Computed values

Calculations on BaLaO₆I (space group P312, no. 149) with MN12-SX yield a calculated band gap of 3.69 eV.
With GGA-PBEsol, we obtain for IrCo2AgAl4 (space group C2) a theoretical density of 8.432 g/cm^3, a nearest-neighbor distance averaged over all atoms of 2.522 angstrom, a unit-cell parameter a of 7.199 angstrom, a unit-cell parameter b of 12.64 angstrom, a c lattice constant of 7.199 angstrom and a conventional unit-cell parameter β of 108.5 degrees.
Calculations on Y₈C₂BiAs₃ (space group Amm2, no. 38) (at the lattice parameters of Y₈C₂BiSb₃) with HSE yield a density of states within about 0.4 eV of the Fermi energy of 0.653 states/eV per atom.
With r²SCAN, we obtain for LaGe2BiO6 (space group R-3m) a conduction-band effective mass of 0.70 m₀.
Calculations on CH₃Br (space group Cmc2₁, no. 36) with PBEsol+D3(BJ) yield a conduction-band effective mass of 0.78 m₀.
With HSE, we obtain for Tl₅AuO₂Se (space group P4/mmm, no. 123) (at the lattice parameters of Cs₅AuO₂Se) a calculated smallest valence-to-conduction band gap at the same k-point of 0.812 eV.
With r²SCAN, we obtain for Cd6S2Se3Te (space group Cm) (+1.6% biaxial strain in the (001) plane) an average volume per atom of 29.0 Å3/atom.
With r2SCAN+rVV10, we obtain for ZrPt₄S₇Se₃ (space group P3m1, no. 156) (+1.6% (0001) biaxial strain, out-of-plane dimension fixed) a ΔE vs. the undeformed cell of 7.153 meV/atom and an average in-plane normal stress (+ tensile, − compressive) of 3.548 GPa.
Calculations on C4O2Se4 (space group P21/c) with HSE06+D3 yield a minimum first-shell distance around O of 1.201 angstrom and a largest O–ligand distance in the first coordination shell of 1.201 angstrom.
Calculations on arsenic dioxide (space group C2/c, no. 15) with GGA-PBEsol yield a calculated band gap of 2.05 eV.
Calculations on ZnTaNi₂ (space group P4/mmm, no. 123) with GGA-PBEsol (remark: doubtful) yield a mean magnitude of the group velocity on the Fermi surface of 4.118 10⁵ m/s.
With r²SCAN, we obtain for ZnCdHg₄S₂Se₄ (space group Cm, no. 8) (+1.5% (100) biaxial strain) a unit-cell parameter a of 7.217 angstrom, a unit-cell parameter b of 12.95 angstrom, a c lattice constant of 7.035 angstrom, a theoretical density of 6.873 g/cm^3, a nearest-neighbor distance averaged over all atoms of 2.524 angstrom and a minimum first-shell distance around S of 2.343 angstrom.
Calculations on V₃WCo₂Ge₃ (space group Amm2, no. 38) with HSE yield a density of states within about 0.2 eV of the Fermi energy of 0.432 states/eV per atom.
With SevenNet-l3i5 (machine-learned potential), we obtain for Cr5Cu (space group P4/mmm) (remark: without LO-TO splitting) a maximum zone-center phonon frequency (no LO-TO splitting) of 325 cm^-1.
With PET-OMat-S (machine-learned potential), we obtain for MgScIr₄ (space group F4̄3m, no. 216) (uniaxially strained by +1% along [111], zero transverse strain) a ΔE vs. the undeformed cell of 1.776 meV/atom and an axial stress under uniaxial loading (tensile positive) of 3.353 GPa.
Calculations on TaPt (space group Pm3̄m, no. 221) (at the lattice parameters of TaCo) with mBEEF yield a density of states within about 0.2 eV of the Fermi energy of 1.103 states/eV per atom and a mean magnitude of the group velocity on the Fermi surface of 5.791 10⁵ m/s.